crystal	system	method	remark	result
I + Hg system (two neutral atoms in free space)	lowest electronic state found, classical scattering by the repulsive part of the potential, by centre-of-mass energy	scalar-relativistic ωB97M-V	not checked against measurements	momentum-transfer cross section at 100 eV 5.98 Å²; momentum-transfer cross section at 300 eV 3.96 Å²; momentum-transfer cross section at 1000 eV 2.31 Å²; momentum-transfer cross section at 3000 eV 1.29 Å²
clean (0001) surface of cobalt	reaction HfCp(OMe)3 → C8H13HfO3* + H* (by C-H scission; HfCp(OMe)3 = (cyclopentadienyl)trimethoxohafnium), 0.84 nm² cell, gas at 10 Pa	transition-state theory on optB88-vdW//r2SCAN+rVV10	r2SCAN+rVV10 missed its lab check on sticking probabilities; assumes that the H is carried off; crowded by its periodic images	log10 of the net rate per site in s⁻¹ at 150 °C, ignoring competing reactions 4.1; log10 of the net rate per site in s⁻¹ at 250 °C, ignoring competing reactions 4.1; log10 of the net rate per site in s⁻¹ at 350 °C, ignoring competing reactions 4.0; log10 of the net rate per site in s⁻¹ at 450 °C, ignoring competing reactions 3.4
hydrogen-covered germanium (110) surface	reaction SiH2Cl2(g) + H* → SiH2Cl* + HCl(g) (exchange with a surface group; the two bonds swap partners) at a surface Ge atom, 1.36 nm² cell	RPBE//r2SCAN+rVV10	not checked against measurements	activation energy from the adsorbed state 2.36 eV; transition state energy with respect to the isolated reactants 2.50 eV; E<sub>a</sub>,rev (from adsorbed products) 1.61 eV; ΔE‡_overall, largest rise from any state to a subsequent one, desorption step included 2.50 eV
unfunctionalized (0001) face of hexagonal La<sub>2</sub>O<sub>3</sub>	surface O atom (bonded to 3 La, and to Hf of the adsorbate; 0.5 Å above the adsorbate-free surface's top heavy atom) beside the adsorbed product of the step HfCl4 → HfCl3* + Cl*, coverage 0.83 per nm²	HSE06 ΔSCF on r2SCAN+rVV10 geometries	its lab check passed, but had no case like this; the product may have lower forms; a little less sure, as it converged slowly	O 1s XPS binding energy referred to the vacuum level of the surface before adsorption and calibrated to a single measured peak 534.22 eV
the reaction Ta(NH)Cl3* → Ta(HCl)NCl2* on N-terminated ε-TaN(10-11)	-	r2SCAN+rVV10//rev-vdW-DF2	this method puts whole depositions too far uphill	ΔE<sub>rxn</sub> (species adsorbed separately) 1.77 eV
Ru4 adsorbed on single-layer 1T-HfS<sub>2</sub>	unreacted with the surface	DFT (PBEsol)	the same calculation in r2SCAN+rVV10 missed its lab check; rests on an intact structure that is metastable against reacting with the surface; the flat form isn't level	energy of the heaped or upright form less the flat-lying form 2.79 eV
o-Hf<sub>0.5</sub>Zr<sub>0.5</sub>O<sub>2</sub> layer with TiN(111) contacts on both sides and a surplus of 5.6 O atoms per nm²	Zr atom (bonded to 1 H at 1.91 Å and 7 O at 2.11 to 2.44 Å; bonded to the added H; 2.8 Å into the orthorhombic Hf0.5Zr0.5O2 from the electrode's outer plane that the polarization points away from) at interstitial H (2.2 Å into the orthorhombic Hf0.5Zr0.5O2 from the electrode's outer plane that the polarization points away from) in a stack	PBEsol ΔSCF on r2SCAN geometries	atoms' shifts narrowly missed their lab check; one small model of the interface; the oxide has a head-to-head domain wall; without the defect, a final state screened by an electron from the metal, up to 1 eV under the poorly screened one; a final state screened by an electron from the metal, up to 1 eV under the poorly screened one	ΔE<sub>B</sub>(Zr 3d) relative to the same atom in the defect-free system -0.24 eV; Zr 3d binding-energy shift excluding final-state screening, vs. the same atom with no defect -0.39 eV; screening part of the defect-induced Zr 3d core-level shift (same atom, with vs. without the defect) 0.15 eV
molecular N<sub>2</sub> at an interstitial site in a-In-Ga-O (In:Ga atomic ratio 3:1)	at a site beside a void where it rests at charge 0 as an N2 molecule, with N bonded to no metal, and N bonded to no metal, Fermi level at the conduction band minimum, against N2 gas	HSE06 (relaxed in HSE06)	a learned potential made the glass; not checked against measurements; without dispersion; one site in one model	energy of formation for charge state 0 1.90 eV
C15 Be<sub>2</sub>Cu	(110) top surface, current along [1-10], single crystal with fully diffuse surfaces	r2SCAN + a Boltzmann size-effect model	not checked against measurements; its bulk resistivity comes from a calculation that missed its lab check	line resistivity at 295 K (5 nm CD, aspect ratio 1) 27.6 μΩ·cm; line resistivity at 295 K (10 nm CD, aspect ratio 1) 16.5 μΩ·cm; line resistivity at 295 K (20 nm CD, aspect ratio 1) 10.7 μΩ·cm
gaseous Ta(CF3)Cl3	name: trichloro(trifluoromethyl)tantalum	ωB97M-V//ωB97X-D3(BJ)	not checked against measurements	adiabatic electron affinity (AEA) 2.34 eV
single nickel solute atom on a substitutional site 3.1 Å below the (100) surface of tungsten	-	rev-vdW-DF2	this method missed its lab check on pure metals	E<sub>sub</sub> (Ni replacing W, vs. solid W and FM solid Ni) 1.25 eV; segregation energy E<sub>seg</sub> with respect to the same type of site at a depth of 4.6 Å (negative if this site is favoured) 0.10 eV
aqueous cleavage of the Si-Si bond of Si(AsH2)(SiH3)(OH)-SiH3 (a cluster model of silicon with arsenic) by F⁻	3 further explicit waters, etchant at 1 mol/L, associative path	r2SCAN-D4/SMD//B3LYP-D4	this method missed its lab check; the change with temperature is unreliable	base-10 logarithm of the per-bond Eyring rate in s⁻¹ at 80 °C and an etchant concentration of 1 mol L⁻¹ 0.7
clean anatase TiO<sub>2</sub>(101) surface	C atom (in C3H9Si; bonded to 3 H and Si; one of 3 alike) of the adsorbed product of the step SiMe3(NMe2) → SiMe3* + NMe2*, coverage 0.86 per nm²	PBEsol ΔSCF on r2SCAN+rVV10 geometries	its lab check passed, but had no case like this; the product may have lower forms	C 1s XPS binding energy referred to the vacuum level of the surface before adsorption and calibrated to a single measured peak 289.55 eV
an O vacancy near the interface of amorphous SiO2 on amorphous InGaZnO4	0.1 Å into the amorphous SiO2 from interface 2, total charge +1, reaction: H in the O vacancy → the vacancy + H on a nearby anion	r2SCAN + transition-state theory with a kT/h prefactor	one path at one site in one model; not checked against measurements	decadic logarithm of the forward rate constant in 1/s, corrected for zero-point energy, at 125 °C -8.3; decadic logarithm of the forward rate constant in 1/s, corrected for zero-point energy, at 400 °C 0.6; log10 of the reverse-reaction rate per second with zero-point vibrational energy correction, 125 °C -2.5; log10 of the reverse-reaction rate per second with zero-point vibrational energy correction, 400 °C 4.1
gaseous SnCl3(NMe2)	name: trichloro(dimethylamido)tin	ωB97M-V//ωB97X-D3(BJ)	-	energy change of the cation on relaxation from the neutral geometry -0.68 eV; anion energy change on optimisation from the neutral molecule's geometry -1.42 eV
InGaZnO<sub>4</sub> quenched into the amorphous state at 270 K ps⁻¹	In atom (with a share of the trapped electrons; neighbours O at 2.02, 2.09 and 2.29 Å; nearest metal Zn at 2.68 Å; 1.43 Å from the defect) at an O vacancy (charge 0; the missing O was bonded to 1 In and 3 Zn; nearest metals In at 1.4 Å, Zn at 1.7 Å, Zn at 2.1 Å, Zn at 2.4 Å and Ga at 3.7 Å)	LAK on r2SCAN geometries	such values missed their lab check, which had only other elements; a learned potential made the glass	C_Q(¹¹⁵In) -353 MHz; electric field gradient asymmetry parameter 0.55
thermal ALD of ruthenium on the (0001) face of ruthenium by successive exposures to [Ru(η⁴-C(CH2)3)(CO)<sub>3</sub>], O<sub>2</sub> and H<sub>2</sub>	doses: 10 Pa for 2 s then 100 Pa for 10 s then 100 Pa for 10 s, with 5 s purges, tmm: trimethylenemethane	a mean-field microkinetic model on RPBE//rev-vdW-DF2 (worse than guessing on published processes)	this model missed its lab check; the model has no sink for the precursor's carbon, so any that stays limits growth; self-limited growth	net Ru loading per cycle at T = 200 °C 2.1 atoms/nm²; net Ru loading per cycle at T = 300 °C 1.1 atoms/nm²
amorphous In-Ga-Zn oxide (In:Ga:Zn = 1:1:2)	O atom (bonded to 1 In, 1 Ga and 1 Zn; 3.21 Å from the defect) at interstitial H (charge -1; as H on metal; nearest metals In at 1.8 Å, In at 1.9 Å, Zn at 2.2 Å, Zn at 2.9 Å and Zn at 3.2 Å)	r2SCAN meta-GGA	not checked against measurements; a learned potential made the glass; usually not the lowest form at this charge; includes a lasting rearrangement of the glass; without the cell's charged background, about 0.2 eV higher per unit of positive charge; with the core hole its sign may differ	O 1s binding energy shift without final-state effects, relative to the O average in the defect-free film -0.30 eV; initial-state contribution to the O 1s binding energy shift, referenced to the same atom with no defect present -0.11 eV
amorphous In-Ga oxide (In:Ga = 2:1)	In atom (neighbours O at 2.08, 2.11, 2.14, 2.29 and 2.31 Å; nearest metal In at 3.06 Å; 2.13 Å from the defect) at an O vacancy (charge +1; the missing O was bonded to 4 In; nearest metals In at 1.9 Å, In at 2.1 Å, In at 2.3 Å, In at 2.5 Å and Ga at 3.4 Å)	LAK on r2SCAN geometries	not checked against measurements; a learned potential made the glass; it may ionize in a larger cell; the isotropic part lacks core polarization; this form is never the stable one in HSE06	A<sub>iso</sub>(¹¹⁵In) 930 MHz; principal ¹¹⁵In hyperfine coupling constant of least magnitude 892 MHz; ¹¹⁵In HFCC (intermediate-magnitude principal component) 894 MHz; largest-magnitude principal value of the ¹¹⁵In hyperfine tensor 1005 MHz
solution-phase reaction H<sub>2</sub>O + SiH<sub>3</sub>(GeH<sub>3</sub>) → GeH<sub>3</sub>(OH) + SiH<sub>4</sub> (solvent: water)	undissociated molecules at 1 mol/L in pure water, no explicit solvent	ωB97M-V/C-PCM//B3LYP-D4	checked against only a few measurements	Gibbs free energy of reaction at 25 °C -10.2 kJ/mol
Zn in place of one Al atom 2.1 Å below the Al/Ni-terminated NiAl(110) surface	-	RPBE on rescaled rev-vdW-DF2 geometries	the same calculation in rev-vdW-DF2 missed its lab check on pure metals	Zn-for-Al substitution energy vs. solid zinc and aluminum 0.88 eV; segregation energy E<sub>seg</sub> with respect to the same type of site at a depth of 4.2 Å (negative if this site is favoured) 0.10 eV
gaseous Te(SiMe3)Cl⁻	doublet, anion of: chloro(trimethylsilyl)tellurium	ωB97X-D3(BJ)	-	Hirshfeld charge q(Te) -0.27 e; Hirshfeld charge on the trimethylsilyl ligand -0.21 e; Hirshfeld charge q(Cl) -0.52 e; Hirshfeld ρ<sub>s</sub>(Te) 0.70; Hirshfeld spin population on the trimethylsilyl ligand 0.06; Hirshfeld ρ<sub>s</sub>(Cl) 0.25
N-doped amorphous Ga-Zn-O (one N_O, Ga:Zn = 1:5)	at an O site originally bonded to Ga at 1.81 Å, Zn at 1.86 Å, Zn at 1.92 Å, Fermi level at the conduction band minimum, against ½N2 and ½O2	DD-PBE0	a learned potential made the glass; not checked against measurements, and a related check on crystals missed; a single hole may be bound too weakly; one site in one model	energy of formation for charge state 0 4.52 eV
transition state of the gas-phase reaction Zr(N(CH3)2)4 + HOSiH2OSiH2OH → Zr(OSiH2OSiH2OH)(N(CH3)2)3 + HN(CH3)2	singlet path; path: proton relay through the neighboring OH; second reactant: a molecular model of a pair of neighbouring silanols; surface modeled: silica	ωB97X-D3(BJ)	-	imaginary frequency magnitude 240 cm-1; net Hirshfeld charge on the first reactant moiety 0.09 e